Computed values

1. initially bare α-Al2O3(1-102), after replacing 4.1 O per nm² by S, reaction O(surface) + H2S(g) → S(surface) + H2O(g), lateral cell area of 1.22 nm²: r2SCAN+rVV10 (remark: not checked against measurements) mean ΔE$_{rxn}$ from zero up to this coverage 0.71 eV, average reaction energy from 1.6 per nm² to this coverage 0.75 eV
2. Si(111), with one OH on each top Si atom, after replacing 5.2 OH per nm² by Cl, reaction OH(surface) + HCl(g) → Cl(surface) + H2O(g), 1.15 nm² cell: rev-vdW-DF2//r2SCAN+rVV10 (remark: r2SCAN+rVV10 missed its lab check on metals) mean ΔE$_{rxn}$ from zero up to this coverage -0.17 eV, average reaction energy from 2.6 per nm² to this coverage -0.14 eV
3. initially bare Ru(10-10), after adsorbing 1.1 F per nm², reaction F(g) → F(surface), 0.92 nm² cell: r2SCAN+rVV10 (remark: this method missed its lab check; r2SCAN+rVV10's magnetism here may be an artefact) mean ΔE$_{rxn}$ from zero up to this coverage -4.42 eV
4. initially bare Pd(111), after adsorbing 3.8 F per nm², reaction 1/2 F2(g) → F(surface), 0.79 nm² cell: RPBE//r2SCAN+rVV10 (remark: r2SCAN+rVV10 missed its lab check; its electronic state is in doubt; r2SCAN+rVV10's magnetism here may be an artefact) mean ΔE$_{rxn}$ from zero up to this coverage -1.78 eV, average reaction energy from 1.3 per nm² to this coverage -1.79 eV
5. Ge(111), with one H on each top Ge atom, after replacing 7.2 H per nm² by F, reaction H(surface) + 1/2 F2(g) → F(surface) + 1/2 H2(g), 1.25 nm² cell: HSE06//r2SCAN+rVV10 (remark: r2SCAN+rVV10 missed its lab check on metals) mean ΔE$_{rxn}$ from zero up to this coverage -2.99 eV
6. GaN(0001) with every outermost Ga singly capped (NH$_{2}$:NH$_{3}$ = 3:1), following NH$_{2}$ → Cl ligand exchange at 1.0 nm⁻², reaction NH2(surface) + HCl(g) → Cl(surface) + NH3(g), lateral cell area of 1.05 nm²: HSE06//r2SCAN+rVV10 (remark: not checked against measurements; the polar slab has an unscreened field) mean ΔE$_{rxn}$ from zero up to this coverage -1.32 eV
7. I adsorbed on clean Rh(100), coverage 10.5 nm⁻², reaction HI(g) → I(surface) + 1/2 H2(g), lateral cell area of 1.15 nm²: r2SCAN+rVV10 (remark: this method missed its lab check; a rebuilt layer, which a real surface needn't reach; its electronic state is in doubt; r2SCAN+rVV10's magnetism here may be an artefact) mean ΔE$_{rxn}$ from zero up to this coverage -1.76 eV
8. initially bare Ag(111), after adsorbing 1.2 O per nm², reaction 1/2 O2(g) → O(surface), 0.86 nm² cell: rev-vdW-DF2//r2SCAN+rVV10 (remark: r2SCAN+rVV10 missed its lab check) mean ΔE$_{rxn}$ from zero up to this coverage -0.51 eV